Relaxed structures from a DFT study of S on Ru's site at the coherent twin boundary on (111) in Ru (Fm-3m)

They can include metastable forms and reference structures, such as a clean host or a free molecule. Learned potentials proposed many of the starting structures, and made any amorphous part.

A guest at one site (Ru191S), relaxed in r2SCAN:
192
Lattice="8.0305 -4.6364 0 0 9.2729 0 0 0 34.8831" pbc="T T T"
Ru 4.015 -2.318 0.041
Ru 6.667 -2.275 0.041
S 0 0 0.041
Ru 2.727 0 0.041
Ru 5.354 0 0.041
Ru 4.015 2.318 0.041
Ru 6.667 2.275 0.041
Ru 1.364 2.362 0.041
Ru 0 4.636 0.041
Ru 2.677 4.636 0.041
Ru 5.303 4.636 0.041
Ru 1.364 6.911 0.041
Ru 5.367 -3.099 2.222
Ru 4.014 -0.779 2.237
Ru 6.698 -0.771 2.237
Ru 2.664 1.538 2.222
Ru 5.349 1.55 2.237
Ru 1.332 3.865 2.237
Ru 4.017 3.858 2.237
Ru 0 6.197 2.222
Ru 2.681 6.186 2.237
Ru 1.365 -0.788 2.267
Ru 0 1.576 2.267
Ru 6.666 3.848 2.267
Ru 6.698 -3.867 4.408
Ru 2.666 -1.539 4.365
Ru 5.35 -1.538 4.407
Ru 1.332 0.769 4.408
Ru 4.024 0.773 4.407
Ru 6.688 0.766 4.407
Ru 0 3.079 4.365
Ru 2.681 3.098 4.407
Ru 5.364 3.097 4.365
Ru 1.343 5.402 4.407
Ru 4.007 5.409 4.407
Ru 0 7.735 4.408
Ru 4.022 -2.322 6.631
Ru 6.688 -2.319 6.628
Ru 0 0 6.631
Ru 2.679 0.004 6.628
Ru 5.354 0 6.616
Ru 1.343 2.318 6.628
Ru 4.008 2.314 6.631
Ru 6.695 2.315 6.628
Ru 0 4.644 6.631
Ru 2.677 4.636 6.616
Ru 5.352 4.641 6.628
Ru 1.336 6.951 6.628
Ru 5.354 -3.091 8.761
Ru 1.339 -0.773 8.765
Ru 4.016 -0.773 8.764
Ru 6.692 -0.772 8.764
Ru 0 1.547 8.765
Ru 2.677 1.546 8.761
Ru 5.353 1.545 8.764
Ru 1.338 3.864 8.764
Ru 4.015 3.863 8.764
Ru 6.691 3.863 8.765
Ru 0 6.182 8.761
Ru 2.677 6.182 8.764
Ru 4.014 -2.317 10.901
Ru 6.693 -2.317 10.9
Ru 0 0 10.901
Ru 2.678 -0.001 10.9
Ru 5.354 0 10.896
Ru 1.338 2.319 10.9
Ru 4.017 2.319 10.901
Ru 6.691 2.318 10.9
Ru 0 4.635 10.901
Ru 2.677 4.636 10.896
Ru 5.353 4.636 10.9
Ru 1.34 6.955 10.9
Ru 6.692 -3.864 13.126
Ru 2.676 -1.545 13.126
Ru 5.353 -1.546 13.127
Ru 1.338 0.773 13.126
Ru 4.015 0.774 13.127
Ru 6.693 0.772 13.127
Ru 0 3.09 13.126
Ru 2.678 3.09 13.127
Ru 5.354 3.091 13.126
Ru 1.338 5.409 13.127
Ru 4.015 5.41 13.127
Ru 0 7.727 13.126
Ru 5.353 -3.091 15.29
Ru 1.338 -0.773 15.292
Ru 4.016 -0.773 15.292
Ru 6.692 -0.772 15.292
Ru 0 1.545 15.292
Ru 2.677 1.546 15.29
Ru 5.353 1.545 15.292
Ru 1.339 3.864 15.292
Ru 4.015 3.864 15.292
Ru 6.692 3.864 15.292
Ru 0 6.182 15.29
Ru 2.677 6.181 15.292
Ru 4.015 -2.318 17.482
Ru 6.692 -2.319 17.482
Ru 0 0 17.482
Ru 2.676 0 17.482
Ru 5.354 0 17.482
Ru 1.338 2.318 17.482
Ru 4.015 2.318 17.482
Ru 6.692 2.319 17.482
Ru 0 4.636 17.482
Ru 2.677 4.636 17.482
Ru 5.354 4.636 17.482
Ru 1.338 6.955 17.482
Ru 6.692 -3.864 19.673
Ru 2.677 -1.546 19.674
Ru 5.353 -1.545 19.673
Ru 1.338 0.773 19.673
Ru 4.016 0.773 19.673
Ru 6.692 0.772 19.673
Ru 0 3.091 19.674
Ru 2.677 3.092 19.673
Ru 5.353 3.091 19.674
Ru 1.339 5.409 19.673
Ru 4.015 5.409 19.673
Ru 0 7.728 19.673
Ru 5.354 -3.091 21.839
Ru 1.338 -0.773 21.838
Ru 4.015 -0.774 21.838
Ru 6.693 -0.772 21.838
Ru 0 1.546 21.838
Ru 2.676 1.545 21.839
Ru 5.353 1.546 21.838
Ru 1.338 3.864 21.838
Ru 4.015 3.863 21.838
Ru 6.692 3.864 21.838
Ru 0 6.182 21.839
Ru 2.678 6.182 21.838
Ru 4.017 -2.319 24.063
Ru 6.691 -2.318 24.065
Ru 0 0 24.064
Ru 2.678 0.001 24.065
Ru 5.354 0 24.069
Ru 1.34 2.318 24.065
Ru 4.014 2.317 24.063
Ru 6.693 2.317 24.065
Ru 0 4.638 24.063
Ru 2.677 4.636 24.069
Ru 5.353 4.637 24.065
Ru 1.338 6.954 24.065
Ru 6.691 -3.863 26.2
Ru 2.677 -1.546 26.204
Ru 5.353 -1.545 26.201
Ru 1.339 0.773 26.2
Ru 4.016 0.773 26.201
Ru 6.692 0.772 26.201
Ru 0 3.091 26.204
Ru 2.677 3.091 26.201
Ru 5.354 3.091 26.204
Ru 1.338 5.409 26.201
Ru 4.015 5.41 26.201
Ru 0 7.726 26.2
Ru 4.008 -2.314 28.334
Ru 6.695 -2.315 28.337
Ru 0 0 28.334
Ru 2.679 -0.004 28.337
Ru 5.354 0 28.349
Ru 1.336 2.322 28.337
Ru 4.022 2.322 28.334
Ru 6.688 2.319 28.337
Ru 0 4.628 28.334
Ru 2.677 4.636 28.349
Ru 5.352 4.632 28.337
Ru 1.343 6.955 28.337
Ru 5.364 -3.097 30.6
Ru 1.332 -0.769 30.557
Ru 4.024 -0.773 30.557
Ru 6.688 -0.766 30.557
Ru 0 1.538 30.557
Ru 2.666 1.539 30.6
Ru 5.35 1.538 30.557
Ru 1.343 3.871 30.557
Ru 4.007 3.864 30.557
Ru 6.698 3.867 30.557
Ru 0 6.194 30.6
Ru 2.681 6.175 30.557
Ru 6.666 -3.848 32.698
Ru 2.664 -1.538 32.743
Ru 5.349 -1.55 32.728
Ru 1.365 0.788 32.698
Ru 4.014 0.779 32.728
Ru 6.698 0.771 32.728
Ru 0 3.076 32.743
Ru 2.681 3.087 32.728
Ru 5.367 3.099 32.743
Ru 1.332 5.408 32.728
Ru 4.017 5.415 32.728
Ru 0 7.697 32.698

A guest at one site (Ru191S), relaxed in r2SCAN:
192
Lattice="8.0305 -4.6364 0 0 9.2729 0 0 0 34.8831" pbc="T T T"
Ru 4.013 -2.316 0.034
Ru 6.694 -2.318 0.035
Ru 0 -0.001 0.044
Ru 2.676 -0.001 0.035
Ru 5.353 0 0.045
Ru 1.336 2.319 0.034
Ru 4.015 2.319 0.035
Ru 6.689 2.318 0.034
Ru 0 4.634 0.035
Ru 2.676 4.636 0.044
Ru 5.352 4.634 0.037
Ru 1.339 6.957 0.037
Ru 8.024 -3.09 2.222
Ru 4.016 -0.776 2.224
Ru 6.684 -0.769 2.221
Ru 2.675 1.546 2.221
Ru 5.357 1.545 2.224
Ru 8.03 1.546 2.237
Ru 1.334 3.868 2.222
Ru 4.017 3.866 2.224
Ru 6.698 3.868 2.221
Ru 2.676 6.173 2.221
Ru 5.352 6.181 2.237
Ru 1.336 8.497 2.224
Ru 5.36 -1.553 4.386
Ru 2.676 -1.527 4.442
Ru 1.347 0.778 4.391
Ru 4.005 0.778 4.387
Ru 6.701 0.77 4.386
Ru 0.018 3.08 4.44
Ru 2.676 3.08 4.391
Ru 5.336 3.082 4.442
Ru 8.023 3.082 4.386
Ru 1.335 5.42 4.384
Ru 4.018 5.419 4.386
Ru 6.68 5.406 4.384
Ru 6.69 -2.309 6.622
Ru 0.005 0.012 6.626
Ru 2.672 -0.039 6.562
Ru 5.338 0.008 6.607
Ru 8.021 -0.004 6.622
Ru 1.293 2.344 6.554
Ru 4.046 2.341 6.562
Ru 6.695 2.324 6.621
Ru 2.668 4.625 6.626
Ru 5.36 4.631 6.615
Ru 4.011 6.948 6.621
Ru 1.346 6.951 6.615
Ru 8.029 -3.092 8.756
Ru 4.031 -0.782 8.759
Ru 6.689 -0.772 8.758
Ru 5.369 1.535 8.759
Ru 1.339 3.864 8.756
Ru 4.009 3.893 8.756
Ru 6.684 3.856 8.76
Ru 0.024 6.176 8.763
Ru 2.679 6.192 8.76
Ru 5.37 6.164 8.763
Ru 1.309 8.49 8.756
S 2.942 1.392 8.981
Ru 6.695 -2.309 10.898
Ru 0 0.007 10.892
Ru 2.67 -0.044 10.946
Ru 5.356 -0.002 10.913
Ru 8.024 -0.008 10.898
Ru 4.049 2.345 10.946
Ru 6.698 2.323 10.904
Ru 2.671 4.632 10.892
Ru 5.357 4.627 10.906
Ru 4.013 6.946 10.904
Ru 1.347 6.955 10.906
Ru 1.289 2.346 10.964
Ru 5.36 -1.553 13.135
Ru 2.682 -1.545 13.106
Ru 1.35 0.775 13.127
Ru 4.012 0.774 13.133
Ru 6.702 0.77 13.135
Ru 0.02 3.079 13.091
Ru 2.68 3.079 13.127
Ru 5.355 3.086 13.106
Ru 8.029 3.081 13.133
Ru 1.339 5.416 13.136
Ru 4.022 5.414 13.133
Ru 6.686 5.405 13.136
Ru 5.357 -3.093 15.288
Ru 8.028 -3.092 15.299
Ru 4.019 -0.776 15.297
Ru 6.688 -0.771 15.303
Ru 2.678 1.544 15.294
Ru 5.358 1.543 15.297
Ru 1.337 3.865 15.299
Ru 4.019 3.864 15.3
Ru 6.699 3.866 15.299
Ru 0.003 6.179 15.288
Ru 2.678 6.173 15.299
Ru 1.34 8.496 15.3
Ru 4.016 -2.319 17.488
Ru 6.696 -2.32 17.486
Ru 0.003 -0.002 17.482
Ru 2.679 -0.002 17.487
Ru 5.356 -0.002 17.481
Ru 1.339 2.317 17.486
Ru 4.017 2.317 17.487
Ru 6.693 2.317 17.488
Ru 0.003 4.633 17.486
Ru 2.679 4.633 17.482
Ru 5.354 4.633 17.484
Ru 1.341 6.955 17.484
Ru 6.694 -3.865 19.677
Ru 5.355 -1.547 19.677
Ru 1.34 0.771 19.674
Ru 4.018 0.771 19.673
Ru 6.694 0.771 19.677
Ru 0.002 3.089 19.674
Ru 2.679 3.09 19.674
Ru 5.356 3.089 19.673
Ru 1.34 5.407 19.677
Ru 4.017 5.408 19.677
Ru 0.001 7.726 19.677
Ru 2.679 7.725 19.673
Ru 5.355 -3.092 21.839
Ru 1.34 -0.773 21.841
Ru 4.016 -0.774 21.841
Ru 6.693 -0.774 21.841
Ru 0.002 1.544 21.841
Ru 2.678 1.544 21.846
Ru 5.354 1.544 21.841
Ru 1.34 3.862 21.841
Ru 4.016 3.862 21.841
Ru 6.694 3.863 21.84
Ru 0.001 6.181 21.839
Ru 2.678 6.18 21.84
Ru 4.017 -2.32 24.066
Ru 6.693 -2.32 24.066
Ru 2.678 -0.001 24.065
Ru 5.355 -0.001 24.065
Ru 1.34 2.317 24.065
Ru 4.016 2.317 24.065
Ru 6.694 2.317 24.066
Ru 0.001 4.636 24.066
Ru 2.678 4.635 24.066
Ru 5.355 4.636 24.066
Ru 1.339 6.953 24.066
Ru 0.001 9.271 24.066
Ru 6.693 -3.865 26.203
Ru 2.677 -1.546 26.202
Ru 5.354 -1.546 26.203
Ru 1.339 0.772 26.203
Ru 4.016 0.771 26.203
Ru 6.692 0.771 26.203
Ru 0 3.09 26.202
Ru 2.677 3.09 26.203
Ru 5.354 3.09 26.202
Ru 1.34 5.408 26.203
Ru 4.016 5.407 26.203
Ru 0.001 7.727 26.203
Ru 4.016 -2.319 28.339
Ru 6.692 -2.32 28.339
Ru 2.677 0 28.341
Ru 5.354 -0.001 28.34
Ru 1.34 2.317 28.341
Ru 4.015 2.317 28.341
Ru 6.693 2.317 28.339
Ru 0.001 4.636 28.339
Ru 2.677 4.636 28.34
Ru 5.354 4.636 28.339
Ru 1.338 6.953 28.339
Ru 0 9.272 28.34
Ru 5.353 -3.091 30.566
Ru 1.339 -0.773 30.564
Ru 4.015 -0.773 30.564
Ru 6.691 -0.773 30.565
Ru 0.001 1.545 30.565
Ru 2.677 1.545 30.559
Ru 5.353 1.545 30.564
Ru 1.338 3.862 30.565
Ru 4.015 3.863 30.564
Ru 6.693 3.863 30.566
Ru 0 6.181 30.566
Ru 2.677 6.181 30.566
Ru 6.692 -3.864 32.728
Ru 5.353 -1.546 32.728
Ru 8.03 -1.546 32.732
Ru 1.338 0.772 32.733
Ru 4.016 0.772 32.734
Ru 6.692 0.773 32.728
Ru 2.677 3.091 32.733
Ru 5.354 3.091 32.732
Ru 1.338 5.408 32.728
Ru 4.016 5.409 32.728
Ru 0 7.726 32.728
Ru 2.677 7.726 32.732

A guest at one site (Ru191S), relaxed in r2SCAN:
192
Lattice="8.0305 -4.6364 0 0 9.2729 0 0 0 34.8831" pbc="T T T"
Ru 4.015 -2.319 0.032
Ru 6.692 -2.316 0.036
Ru 0.002 -0.002 0.037
Ru 2.68 -0.004 0.036
Ru 5.358 -0.004 0.046
Ru 1.339 2.318 0.034
Ru 4.019 2.318 0.036
Ru 6.692 2.316 0.034
Ru 0.001 4.632 0.036
Ru 2.682 4.634 0.046
Ru 5.351 4.635 0.036
Ru 1.343 6.953 0.036
Ru 1.34 -0.774 2.217
Ru 4.022 -0.77 2.225
Ru 6.693 -0.772 2.223
Ru 0.002 1.54 2.224
Ru 2.693 1.541 2.231
Ru 5.36 1.538 2.227
Ru 1.347 3.861 2.227
Ru 4.014 3.862 2.223
Ru 6.698 3.863 2.224
Ru 0.012 6.169 2.231
Ru 2.677 6.174 2.225
Ru 5.375 -3.104 2.258
Ru 6.656 -3.843 4.369
Ru 2.686 -1.552 4.393
Ru 5.346 -1.552 4.4
Ru 8.026 -1.557 4.418
Ru 1.359 0.798 4.366
Ru 4.017 0.777 4.39
Ru 6.7 0.78 4.397
Ru 2.674 3.079 4.397
Ru 5.361 3.099 4.418
Ru 8.019 3.059 4.366
Ru 1.335 5.405 4.39
Ru 4.017 5.418 4.4
S 0.36 -0.209 6.281
Ru 4.011 -2.317 6.628
Ru 6.668 -2.273 6.625
Ru 2.724 0.003 6.623
Ru 5.396 -0.014 6.63
Ru 8.025 0.006 6.637
Ru 4.007 2.319 6.637
Ru 6.637 2.273 6.628
Ru 1.35 2.388 6.628
Ru 2.709 4.605 6.63
Ru 5.301 4.634 6.625
Ru 1.359 6.911 6.623
Ru 5.357 -3.094 8.755
Ru 8.018 -3.112 8.779
Ru 1.321 -0.763 8.798
Ru 4.018 -0.772 8.768
Ru 6.694 -0.768 8.775
Ru 2.659 1.543 8.764
Ru 5.344 1.541 8.772
Ru 8.023 1.561 8.764
Ru 1.337 3.873 8.772
Ru 4.011 3.859 8.775
Ru 6.704 3.884 8.779
Ru 2.677 6.178 8.768
Ru 8.027 -4.635 10.919
Ru 4.012 -2.317 10.898
Ru 6.709 -2.307 10.901
Ru 2.678 -0.021 10.908
Ru 5.35 -0.001 10.907
Ru 8.027 -0.002 10.901
Ru 1.322 2.333 10.904
Ru 4.015 2.321 10.901
Ru 6.671 2.324 10.904
Ru 2.675 4.639 10.907
Ru 5.352 4.614 10.901
Ru 1.357 6.963 10.908
Ru 6.684 -3.86 13.137
Ru 5.353 -1.551 13.127
Ru 2.675 -1.545 13.122
Ru 8.027 -1.546 13.12
Ru 1.341 0.776 13.133
Ru 4.009 0.774 13.131
Ru 6.694 0.779 13.127
Ru 2.672 3.084 13.127
Ru 5.352 3.093 13.12
Ru 8.028 3.086 13.133
Ru 1.333 5.413 13.131
Ru 4.019 5.411 13.127
Ru 5.351 -3.09 15.296
Ru 8.029 -3.092 15.294
Ru 1.337 -0.772 15.293
Ru 4.013 -0.771 15.297
Ru 6.69 -0.774 15.298
Ru 2.675 1.546 15.295
Ru 5.353 1.546 15.298
Ru 8.029 1.545 15.295
Ru 1.338 3.863 15.298
Ru 4.014 3.865 15.298
Ru 6.691 3.865 15.294
Ru 2.674 6.182 15.297
Ru 8.03 -4.637 17.482
Ru 4.014 -2.318 17.485
Ru 6.69 -2.317 17.484
Ru 2.677 0 17.484
Ru 5.353 0 17.484
Ru 8.029 0 17.485
Ru 1.339 2.319 17.485
Ru 4.014 2.318 17.485
Ru 6.691 2.317 17.485
Ru 2.676 4.636 17.484
Ru 5.351 4.637 17.484
Ru 1.337 6.953 17.484
Ru 6.692 -3.865 19.674
Ru 2.676 -1.546 19.676
Ru 5.353 -1.546 19.676
Ru 1.337 0.772 19.675
Ru 4.014 0.772 19.676
Ru 6.691 0.773 19.676
Ru 0 3.09 19.676
Ru 2.676 3.09 19.676
Ru 5.354 3.091 19.676
Ru 1.338 5.409 19.676
Ru 4.015 5.409 19.676
Ru -0.001 7.728 19.675
Ru 5.355 -3.092 21.84
Ru 1.339 -0.774 21.841
Ru 4.015 -0.773 21.84
Ru 6.692 -0.774 21.841
Ru 0 1.546 21.841
Ru 2.676 1.544 21.84
Ru 5.354 1.545 21.84
Ru 1.338 3.863 21.84
Ru 4.015 3.863 21.841
Ru 6.691 3.862 21.841
Ru 0 6.182 21.84
Ru 2.677 6.181 21.84
Ru 4.016 -2.319 24.066
Ru 6.692 -2.32 24.066
Ru 0 -0.001 24.066
Ru 2.677 0 24.066
Ru 5.354 -0.001 24.066
Ru 1.339 2.317 24.065
Ru 4.015 2.317 24.066
Ru 6.693 2.317 24.065
Ru 0 4.637 24.066
Ru 2.677 4.636 24.066
Ru 5.354 4.636 24.066
Ru 1.338 6.954 24.066
Ru 6.692 -3.865 26.203
Ru 2.677 -1.546 26.203
Ru 5.354 -1.546 26.203
Ru 1.339 0.772 26.202
Ru 4.016 0.772 26.203
Ru 6.692 0.771 26.203
Ru 0.001 3.09 26.203
Ru 2.678 3.09 26.203
Ru 5.355 3.09 26.203
Ru 1.339 5.408 26.203
Ru 4.015 5.408 26.203
Ru 0.001 7.726 26.202
Ru 4.016 -2.32 28.339
Ru 6.692 -2.32 28.339
Ru -0.001 0 28.339
Ru 2.678 -0.001 28.339
Ru 5.353 -0.001 28.341
Ru 1.339 2.316 28.339
Ru 4.016 2.317 28.34
Ru 6.693 2.317 28.339
Ru 0.001 4.635 28.34
Ru 2.677 4.636 28.341
Ru 5.354 4.636 28.339
Ru 1.339 6.953 28.339
Ru 5.354 -3.092 30.566
Ru 1.34 -0.774 30.564
Ru 4.017 -0.774 30.565
Ru 6.694 -0.775 30.564
Ru 0.002 1.543 30.565
Ru 2.68 1.545 30.567
Ru 5.356 1.544 30.565
Ru 1.341 3.861 30.565
Ru 4.017 3.862 30.564
Ru 6.695 3.862 30.565
Ru 0.002 6.179 30.567
Ru 2.678 6.18 30.565
Ru 6.693 -3.865 32.729
Ru 2.679 -1.548 32.731
Ru 5.356 -1.548 32.73
Ru 1.341 0.771 32.73
Ru 4.017 0.772 32.726
Ru 6.695 0.771 32.731
Ru 0.002 3.087 32.731
Ru 2.679 3.088 32.731
Ru 5.357 3.09 32.731
Ru 1.339 5.407 32.726
Ru 4.018 5.407 32.73
Ru 0.002 7.725 32.73

A guest at one site (Ru191S), relaxed in r2SCAN:
192
Lattice="8.0305 -4.6364 0 0 9.2729 0 0 0 34.8831" pbc="T T T"
Ru 6.68 -2.323 0.042
Ru 0.002 0 0.028
Ru 2.671 0.001 0.035
Ru 5.359 -0.002 0.028
Ru 8.022 0.003 0.035
Ru 1.337 2.311 0.035
Ru 6.69 2.308 0.032
Ru 2.678 4.641 0.028
Ru 5.345 4.638 0.032
Ru 1.329 6.945 0.042
Ru 4.014 6.945 0.035
Ru 3.995 2.306 0.064
Ru 5.352 -3.085 2.223
Ru 8.01 -3.065 2.186
Ru 6.693 -0.783 2.223
Ru 2.721 1.57 2.185
Ru 5.356 1.559 2.229
Ru 4.029 3.858 2.229
Ru 6.692 3.863 2.23
Ru 0.005 6.177 2.223
Ru 2.669 6.187 2.223
Ru 1.351 8.468 2.186
Ru 4.006 -0.763 2.254
Ru 1.343 3.85 2.254
S 0.997 0.575 4.116
Ru 5.362 -1.547 4.402
Ru 8.011 -1.48 4.41
Ru 6.66 0.74 4.39
Ru 4.065 0.78 4.406
Ru 2.709 3.13 4.406
Ru 5.36 3.094 4.395
Ru 8.018 3.057 4.412
Ru 1.342 5.416 4.402
Ru 3.971 5.397 4.39
Ru 6.658 5.414 4.412
Ru 2.724 7.677 4.41
Ru 4.027 -2.304 6.629
Ru 6.716 -2.325 6.625
Ru 5.346 -0.012 6.632
Ru 3.998 2.307 6.611
Ru 6.694 2.336 6.63
Ru 0.019 4.639 6.629
Ru 2.663 4.635 6.632
Ru 5.37 4.629 6.63
Ru 1.345 6.978 6.625
Ru 2.719 -0.018 6.668
Ru 1.344 2.363 6.668
Ru 7.998 4.617 6.689
Ru 4.01 -0.77 8.746
Ru 1.339 3.857 8.746
Ru 6.695 3.865 8.749
Ru 5.356 -3.09 8.77
Ru 1.344 -0.773 8.777
Ru 6.693 -0.772 8.77
Ru 0.003 1.55 8.777
Ru 2.68 1.547 8.775
Ru 5.355 1.548 8.769
Ru 4.018 3.863 8.769
Ru 0.002 6.182 8.77
Ru 2.679 6.181 8.77
Ru 6.693 -2.318 10.898
Ru 0.005 0.003 10.917
Ru 2.673 0.004 10.921
Ru 5.354 0.003 10.902
Ru 8.028 -0.001 10.903
Ru 1.34 2.312 10.921
Ru 4.017 2.319 10.898
Ru 6.696 2.315 10.903
Ru 2.68 4.634 10.902
Ru 5.353 4.641 10.903
Ru 1.34 6.955 10.898
Ru 4.014 6.952 10.903
Ru 2.681 -1.546 13.131
Ru 5.352 -1.544 13.131
Ru 1.34 0.773 13.125
Ru 4.018 0.77 13.132
Ru 6.693 0.772 13.124
Ru 0.002 3.093 13.131
Ru 2.676 3.094 13.132
Ru 5.358 3.093 13.131
Ru 8.028 3.091 13.131
Ru 1.339 5.406 13.131
Ru 4.016 5.409 13.124
Ru 6.691 5.406 13.131
Ru 5.354 -3.091 15.295
Ru 8.029 -3.09 15.296
Ru 4.016 -0.773 15.292
Ru 6.692 -0.774 15.295
Ru 2.679 1.546 15.295
Ru 5.354 1.546 15.295
Ru 1.339 3.863 15.292
Ru 4.016 3.863 15.295
Ru 6.693 3.864 15.292
Ru 0.001 6.181 15.295
Ru 2.676 6.181 15.295
Ru 1.339 8.498 15.296
Ru 6.692 -2.319 17.485
Ru 0.001 0 17.485
Ru 2.676 0 17.485
Ru 5.354 0 17.485
Ru 1.339 2.317 17.485
Ru 4.016 2.318 17.485
Ru 6.693 2.317 17.485
Ru -0.001 4.636 17.485
Ru 2.677 4.636 17.485
Ru 5.354 4.636 17.485
Ru 1.339 6.954 17.485
Ru 4.015 6.954 17.485
Ru 2.677 -1.546 19.675
Ru 5.354 -1.546 19.675
Ru 1.338 0.772 19.675
Ru 4.016 0.772 19.675
Ru 6.692 0.772 19.675
Ru 0 3.091 19.675
Ru 2.677 3.091 19.675
Ru 5.354 3.09 19.674
Ru 1.339 5.409 19.675
Ru 4.015 5.408 19.675
Ru 6.692 5.408 19.675
Ru 0 7.726 19.675
Ru 5.354 -3.092 21.84
Ru 1.338 -0.773 21.84
Ru 4.015 -0.774 21.84
Ru 6.692 -0.774 21.84
Ru 0 1.545 21.84
Ru 2.676 1.544 21.84
Ru 5.353 1.545 21.84
Ru 1.338 3.863 21.84
Ru 4.015 3.862 21.84
Ru 6.692 3.863 21.84
Ru 0 6.181 21.84
Ru 2.676 6.182 21.84
Ru 6.691 -2.319 24.065
Ru 2.676 -0.001 24.064
Ru 5.353 -0.001 24.065
Ru 8.029 -0.002 24.065
Ru 1.338 2.317 24.064
Ru 4.015 2.317 24.064
Ru 6.692 2.317 24.065
Ru 2.677 4.635 24.065
Ru 5.353 4.636 24.065
Ru 1.337 6.953 24.065
Ru 4.014 6.953 24.065
Ru -0.001 9.272 24.065
Ru 5.353 -1.547 26.201
Ru 1.337 0.771 26.201
Ru 4.014 0.772 26.201
Ru 6.691 0.771 26.202
Ru -0.001 3.089 26.201
Ru 2.676 3.089 26.201
Ru 5.352 3.089 26.201
Ru 1.337 5.409 26.201
Ru 4.014 5.408 26.202
Ru 6.691 5.408 26.201
Ru 0 7.726 26.201
Ru 2.676 7.726 26.201
Ru 6.689 -2.319 28.341
Ru 2.676 -0.002 28.339
Ru 5.352 -0.001 28.337
Ru 8.029 -0.001 28.337
Ru 1.337 2.317 28.339
Ru 4.015 2.317 28.34
Ru 6.691 2.317 28.337
Ru 2.676 4.635 28.337
Ru 5.353 4.635 28.337
Ru 8.028 4.634 28.339
Ru 1.337 6.951 28.341
Ru 4.014 6.953 28.337
Ru 4.012 -0.774 30.564
Ru 6.691 -0.775 30.564
Ru -0.001 1.543 30.562
Ru 2.676 1.544 30.561
Ru 5.352 1.543 30.563
Ru 8.03 1.543 30.559
Ru 1.337 3.86 30.564
Ru 4.013 3.862 30.563
Ru 6.691 3.862 30.564
Ru 2.675 6.181 30.563
Ru 5.352 6.181 30.559
Ru 1.337 8.499 30.562
Ru 5.35 -1.544 32.726
Ru 1.337 0.771 32.729
Ru 4.019 0.772 32.725
Ru 6.689 0.771 32.738
Ru 0 3.09 32.724
Ru 2.678 3.093 32.725
Ru 5.357 3.092 32.723
Ru 8.027 3.089 32.726
Ru 1.338 5.404 32.726
Ru 4.013 5.406 32.738
Ru 6.689 5.405 32.726
Ru 2.677 7.726 32.724
